Simulation summary

Crystal  Symmetry  System  Theory  Remark  Result
CuAgZnSiS4  I-4  -  GGA-PBEsol  -  hole mass (harmonic mean over directions) 0.455 m_e; shear modulus (Hill average) 28.40 GPa; Young's modulus (Hill average) 76.44 GPa; elastic constant C11 106.7 GPa; elastic constant C12 69.67 GPa
CuPtCd₄  #123  -  LDA  -  density of states within about 0.4 eV of the Fermi level 0.380 states/eV per atom
Si₂CN₄  #41  uniaxial strain ∥ [100]: +2.4%, transverse dimensions constant  r²SCAN  -  energy relative to the unstrained cell 4.359 meV/atom; uniaxial stress, positive in tension 4.529 GPa
MoSSe  P21/m  -  rVV10  -  volume 20.2 Å³ per atom
Ta2VCN2  Pm  -  r²SCAN  -  phonon-limited resistivity at 300 K 32.5 μΩ cm
Sr2TeI2  P-3m1  -  r2SCAN+rVV10  -  electron effective mass 0.49 electron masses
Li₂MgZrSe₄  #10  -  HSE  -  theoretical band gap 1.30 eV
ZrAu₄  #87  lattice fixed to that of TiAu₄  HSE  -  theoretical band gap 0.00 eV
Y2SiMoO8  I-4  -1.2% biaxial strain in the (001) plane  GGA-PBEsol  -  energy relative to the unstrained cell 3.508 meV/atom; mean in-plane stress, positive in tension -4.142 GPa
YAlCO  #166  -  GGA-PBEsol  -  electron effective mass 0.38 electron masses
ZrTiTe₄  #12  -  rVV10  -  theoretical band gap 0.00 eV
TlInMo₂O₈  #164  -  LDA  -  electron effective mass 2.61 electron masses
alpha-ThSi2-type LaGe₂  -  ε_[001] = +1.5%, uniaxial  r²SCAN  -  lowest optical phonon at the zone centre (negative if imaginary) 59.09 cm⁻¹
Mo₂IrNi  #47  -  LDA  -  density of states within about 0.2 eV of the Fermi level 0.740 states/eV per atom; mean Fermi velocity 3.873 10⁵ m/s
WSnS₂Se₂  #164  lattice fixed to that of VSnS₂Se₂  BEEF-vdW  -  theoretical band gap 0.00 eV
MgZnCdSe₂Te  #1  -  GGA-PBEsol  -  formation energy -0.71 eV per atom
Pt₂SeS  #69  ε_[100] = -1.5%, uniaxial  LDA  -  energy relative to the unstrained cell 1.953 meV/atom; uniaxial stress, positive in tension -1.982 GPa
CuC₂N₃  #63  +2% biaxial (010) strain at constant perpendicular cell length  LDA  doubtful: it relaxed to a cell whose proportions differ from the given one's by over 8%  energy relative to the unstrained cell 2.084 meV/atom; mean in-plane stress, positive in tension 1.473 GPa
GaAl4Sb5  Cm  -  HSE  without LO-TO splitting  highest zone-center phonon 327 cm⁻¹
W₇Ir  #12  -  SevenNet-0 (machine-learned potential)  without LO-TO splitting  highest zone-center phonon 150 cm⁻¹
ZrNbSi₂Sb₂  #99  -  HSE  -  formation energy -0.61 eV per atom
Cu4S3O  I-42m  -  MACE-MPA-0 (machine-learned potential)  -  bulk modulus 69 GPa
CaSn₂  #164  ε_[112̄0] = +3%, uniaxial  GGA-PBEsol  -  lowest optical phonon at the zone centre (negative if imaginary) 133.3 cm⁻¹
InAl₂P₂Bi  #8  lattice fixed to that of InAl₂P₂Sb  HSE  -  theoretical band gap 1.21 eV
MnTiF₆  #225  ε_[111] = -2%, uniaxial  r²SCAN  without LO-TO splitting  highest zone-center phonon 642 cm⁻¹
Ba₂NiCd  #160  -  r²SCAN  -  density 4.693 g/cm³; mean distance to the nearest neighbour 3.045 Å; lattice constant a 4.618 Å; lattice constant c 25.62 Å; mean distance from the Cd site to its 3 nearest neighbours 2.666 Å
Mg₂Si₂P₃As  #5  -  mBJ  -  theoretical band gap 2.05 eV
VGeSb  #107  lattice fixed to that of VGeAs  GGA-PBEsol  -  lowest optical phonon at the zone centre (negative if imaginary) 205.2 cm⁻¹
Co₃Ga₂Ge  #65  -  r²SCAN  doubtful: two programs disagree under PBEsol  longest distance from Co to its first shell of neighbours 2.972 Å
hcp Cd  #194  -  LDA  doubtful: it relaxed to a cell whose proportions differ from the given one's by over 8%  resistivity times mean free path, ρλ (in the basal plane) 12.03 10⁻¹⁶ Ω m²; resistivity times mean free path, ρλ (along c) 9.402 10⁻¹⁶ Ω m²
L12-ordered CoPt₃  -  -3% isotropic strain within the (001) plane  r²SCAN  -  density 18.96 g/cm³; mean distance to the nearest neighbour 2.655 Å; shortest distance from Co to its first shell of neighbours 2.655 Å; longest distance from Co to its first shell of neighbours 2.744 Å; strain normal to the (001) plane 3.425 %
MgTi₂Pd₃  #123  -  HSE  -  theoretical band gap 0.00 eV